According to r2SCAN+rVV10, a surface Ti atom (bonded to 5 O, and to Cl of the adsorbate; 1.0 Å below the adsorbate-free surface's top heavy atom) beside reacted SiMe3Cl (split into C3H9Si (on O) and Cl (on Ti)) on clean rutile TiO₂(110) (adsorbed at an areal density of 0.87/nm²) (remark: other products may be lower) has a Ti-O bond length (min) of 1.94 Å, a Ti-O bond length (max) of 2.24 Å and a r(Ti_surf–Cl_ads) of 2.24 Å.